Simulation summary

crystal; space group; experiment; functional; result
C8H10N4; P21/c; -; r2SCAN+rVV10 shifted to the HSE06 gap; "n_∞ 1.88; electronic dielectric constant 3.52; n(589 nm) 1.94; birefringence Δn at long wavelengths 0.329; Δn(589 nm) 0.387; V_d 18"
Rb2LaNpO6; Fm-3m; -; r2SCAN shifted to the HSE06 gap; "n_∞ 2.01; electronic dielectric constant 4.03; n(589 nm) 2.07; V_d 20; direct absorption edge (α = 1 μm⁻¹) 4.07 eV; calculated absorption threshold measured from the band-gap energy 0.97 eV"
Sr2LaNbN4; Pmn21; -; r2SCAN shifted to the HSE06 gap; "n_∞ 2.35; electronic dielectric constant 5.54; n(589 nm) 2.49; birefringence Δn at long wavelengths 0.064; Δn(589 nm) 0.096; direct absorption edge (α = 1 μm⁻¹) 3.13 eV"
Ba2InF8; P-1; -; r2SCAN shifted to the HSE06 gap; "n_∞ 1.56; electronic dielectric constant 2.44; n(589 nm) 1.59; birefringence Δn at long wavelengths 0.170; Δn(589 nm) 0.215; V_d 26"
Cs2ZnCl4; Pnma; refractive index = 1.59 (at 589 nm, middle principal value); r2SCAN+rVV10 shifted to the HSE06 gap; "n_∞ 1.66; electronic dielectric constant 2.75; n(589 nm) 1.68; birefringence Δn at long wavelengths 0.013; Δn(589 nm) 0.013; V_d 48"
MgMn2O4; I41/amd; -; r2SCAN+U shifted to the HSE06 gap; "n_∞ 2.01; electronic dielectric constant 4.05; n(589 nm) 2.08; birefringence Δn at long wavelengths 0.287; Δn(589 nm) 0.309; V_d 20"
Ba2CaYCo8O14; P1; -; r2SCAN+U shifted to the HSE06 gap; "n_∞ 2.07; electronic dielectric constant 4.30; n(589 nm) 2.27; birefringence Δn at long wavelengths 0.057; Δn(589 nm) 0.113; direct absorption edge (α = 1 μm⁻¹) 2.15 eV"
BaTeO4; P21/c; -; r2SCAN shifted to the HSE06 gap; "n_∞ 1.79; electronic dielectric constant 3.19; n(589 nm) 1.81; birefringence Δn at long wavelengths 0.030; Δn(589 nm) 0.034; V_d 41"
Rb2USe3S; Immm; -; r2SCAN+rVV10 shifted to the HSE06 gap; "n_∞ 2.83; electronic dielectric constant 7.98; n(589 nm) 2.11; birefringence Δn at long wavelengths 0.407; Δn(589 nm) 0.831; direct absorption edge (α = 1 μm⁻¹) 1.11 eV"
C10H10N4O; P-1; -; r2SCAN+rVV10 shifted to the HSE06 gap; "n_∞ 1.86; electronic dielectric constant 3.46; n(589 nm) 1.93; birefringence Δn at long wavelengths 0.565; Δn(589 nm) 0.662; V_d 16"
BaCuCl3; P21/c; -; r2SCAN+rVV10 shifted to the HSE06 gap; "n_∞ 1.82; electronic dielectric constant 3.32; n(589 nm) 1.86; birefringence Δn at long wavelengths 0.025; Δn(589 nm) 0.027; V_d 35"
CeNiPuO6; P-31c; -; r2SCAN+U shifted to the HSE06 gap; "n_∞ 2.39; electronic dielectric constant 5.72; n(589 nm) 2.60; birefringence Δn at long wavelengths 0.087; Δn(589 nm) 0.122; direct absorption edge (α = 1 μm⁻¹) 2.40 eV"